First-principles data

With r2SCAN meta-GGA, we obtain for the (110) Na₁₅Sn₄ surface (I4̄3d, no. 220) (remark: on the second side of (110), O next to Na, H to Sn) a r2SCAN energy of H₂O fragments coadsorbed on neighboring sites of -1.63 eV.